Simulation summary

formula, case, method, remark, "Fermi level, counted upwards from the conduction band minimum, at which the ion takes two electrons and parts into a neutral O vacancy and a distant ion (charge +1) [eV]"
fluorine-on-oxygen substitutional defect in Ga₂O₃ (amorphous), "O site, first coordination shell in the undefected structure: 3 Ga at 1.82, 1.91, 1.95 Å", HSE06, a learned potential made the glass; not checked against measurements; one site in one model, 0.21